DFT results

- magnesium-doped CuScO<sub>2</sub> with a dopant concentration of 10^17.45 cm⁻³, annealed at 550 °C after growth at 775 °C, an anion share of 0.42, a copper share of 0 and a hydrogen partial pressure of 10^−0.5 bar: VASP (PBEsol) (remark: hydrogen from H2 or its compound with the anion, whichever gives it the lower chemical potential) acceptor level 0.256 eV
- SnSe with 10^18.64 sodium dopant atoms per cubic centimetre, synthesized at 283 °C with the anion share set to 1: HSE (33% exact exchange) acceptor level 0.00300 eV
- 4H-SiC crystal grown in hydrogen (10^−1 bar, 1800 °C, anion share 1) with Al incorporated at 10^19.4 cm⁻³ and then heat-treated at 1200 °C: HSE06 with charged-cell correction (remark: hydrogen from H2 or its compound with the anion, whichever gives it the lower chemical potential) acceptor level 0.213 eV
- crystal of CuGaO<sub>2</sub> grown at anion share 0.6, copper share 1 and a temperature of 1000 °C, with magnesium doping of 10^20.7 per cm³: HSE06 with PBEsol spin-orbit and vibrational shifts acceptor level 0.452 eV
- 800 °C-annealed AlN with a GaN content of 3% and magnesium doping of 10^15.8 cm⁻³ (growth conditions: 1250 °C, anion share 0.9, 10^−2 bar hydrogen): VASP (PBEsol with hybrid band edges) (remark: hydrogen from H2 or its compound with the anion, whichever gives it the lower chemical potential) acceptor level 1.20 eV
- ZnTe, doped with 10^19.3 cm⁻³ P, grown at 1000 °C with anion share 0.33: HSE (33% exchange) with PBEsol spin-orbit shift acceptor level 0.0447 eV
- SnS, doped with 10^18.52 cm⁻³ Na and 10^18.4 cm⁻³ Pb, grown at 300 °C with anion share 1: HSE (33% exact exchange) acceptor level 0.00140 eV
- crystal of CuInSe<sub>2</sub> grown at anion share 0.8, copper share 1 and a temperature of 950 °C, with zinc doping of 10^20.3 per cm³: HSE with 33% exact exchange acceptor level 0.0386 eV, log10 of the solubility per cm³ 21.15, supersaturation -0.218 eV
- ZnSe doped to 10^18 cm⁻³ with nitrogen, grown at 800 °C in 10^0 bar of hydrogen with the anion chemical potential a fraction 0 of the way from the anion-poor to the anion-rich limit, and subsequently annealed at 800 °C: HSE (33% exact exchange) with PBEsol spin-orbit shift acceptor level 0.0820 eV
- SnS with 10^19.5 sodium dopant atoms per cubic centimetre, synthesized at 650 °C with the anion share set to 1: HSE (33% exact exchange) acceptor level 0.00140 eV
- WSe<sub>2</sub> with 10^20.51 niobium dopant atoms per cubic centimetre, synthesized at 1100 °C with the anion share set to 0.55: HSE06 with PBEsol spin-orbit shift acceptor level 0.139 eV
- crystal of CuGaSe<sub>2</sub> grown at anion share 1, copper share 1 and a temperature of 700 °C, with lithium doping of 10^19 per cm³: HSE with 33% exact exchange acceptor level 0.0408 eV
- GaAs, doped with 10^19.9 cm⁻³ Be, grown at 1000 °C with anion share 0.5 and 10^−3.5 bar of hydrogen, annealed at 350 °C: HSE (33% exact exchange) with charged-cell correction acceptor level 0.0205 eV
- ZnTe co-doped with 10^20.4 cm⁻³ Li and 10^20.2 cm⁻³ Al and grown at 1000 °C with an anion share of 0.95: HSE (33% exact exchange) with Kumagai-Oba correction acceptor level 0.0447 eV
- WS2, doped with 10^20.55 cm⁻³ Nb, grown at 900 °C with anion share 0.8: HSE06 with charged-cell correction acceptor level 0.177 eV
- (Ga, Sn)-codoped Ge (N_Ga = 10^19.92 cm⁻³, N_Sn = 10^20 cm⁻³, T<sub>growth</sub> = 900 °C): HSE (25% exact exchange in Si, 33% in Ge) acceptor level 0.00983 eV
- ZnO doped to 10^15 cm⁻³ with lithium, grown at 1000 °C in 10^0 bar of hydrogen with the anion chemical potential a fraction 0.8 of the way from the anion-poor to the anion-rich limit, and subsequently annealed at 800 °C: VASP (PBEsol) (remark: hydrogen from H2 or its compound with the anion, whichever gives it the lower chemical potential) acceptor level 0.234 eV
- S-doped (10^15 cm⁻³) CuI alloyed with 10% CuBr and grown at 200 °C with an anion share of 0.68: HSE (33% exact exchange) with PBEsol spin-orbit shift acceptor level 0.347 eV
- MoTe2, doped with 10^19.7 cm⁻³ Nb, grown at 800 °C with anion share 1: HSE06 with charged-cell correction acceptor level 0.108 eV
- GaAs with 35% GaP, doped with 10^18.8 cm⁻³ Mg, grown at 1000 °C with anion share 0.75 and 10^−1 bar of hydrogen, annealed at 475 °C: HSE (33% exact exchange) with charged-cell correction acceptor level 0.0273 eV
- InP doped to 10^18.3 cm⁻³ with zinc, grown at 475 °C in 10^−1 bar of hydrogen with the anion chemical potential a fraction 0.33 of the way from the anion-poor to the anion-rich limit, and subsequently annealed at 475 °C: HSE (33% exact exchange) defect calculations acceptor level 0.0341 eV
- Cu<sub>2</sub>O doped to 10^18 cm⁻³ with potassium, grown at 950 °C in 10^−1 bar of hydrogen with the anion chemical potential a fraction 0 of the way from the anion-poor to the anion-rich limit, and subsequently annealed at 400 °C: our DFT code (r2SCAN) (remark: hydrogen from H2 or its compound with the anion, whichever gives it the lower chemical potential) acceptor level 0.145 eV, log10 of the compensating charge per cm³ 16.54
- Ga<sub>2</sub>O<sub>3</sub> doped to 10^18 cm⁻³ with magnesium, grown at 1000 °C in 10^0 bar of hydrogen with the anion chemical potential a fraction 0.67 of the way from the anion-poor to the anion-rich limit, and subsequently annealed at 950 °C: HSE (33% exact exchange) with charged-cell correction (remark: hydrogen from H2 or its compound with the anion, whichever gives it the lower chemical potential) acceptor level 1.25 eV
- B-doped SiGe (10% Ge, [B] = 10^18.5 cm⁻³) grown at 900 °C: HSE (25% exact exchange in Si, 33% in Ge) acceptor level 0.0262 eV